α-cristobalite SiO2(101) with 4.9 single silanols per nm², reaction O-H* + Y(MeCp)3 → O-Y(MeCp)2* + MeCpH (first ligand exchange), 1.63 nm² cell
functional: r²SCAN+rVV10
Bader partial charge of the reacting oxygen atom at the transition state: -1.52 e
Bader partial charge of the reacting hydrogen atom at the transition state: 0.45 e
Bader partial charge of the reacting yttrium atom at the transition state: 2.03 e

amorphous Al2O3 with 7.2 OH per 100 Å² of surface, reaction O-H* + Mo(MeCp)(CO)2(NO) → O-Mo(CO)2(NO)* + MeCpH (Mo(MeCp)(CO)2(NO) = dicarbonyl(methylcyclopentadienyl)(nitrosyl)molybdenum) at a full inhibitor layer of bis(dimethylamino)dimethylsilane (bound by SiMe2(NMe2)2 + H* → SiC4H12N* + C2H7N; 1.8 per nm²), 1.11 nm² periodic slab model
functional: r²SCAN+rVV10
remark: an unconfirmed saddle; one patch of a glass that a learned potential made; the slab has a lower form
atoms-in-molecules (AIM) charge of the reacting O atom at the transition state: -1.43 e
atoms-in-molecules (AIM) charge of the reacting H atom at the transition state: 0.32 e
atoms-in-molecules (AIM) charge of the reacting Mo atom at the transition state: 1.73 e
atoms-in-molecules (AIM) charge of the reacting C atom at the transition state: -0.13 e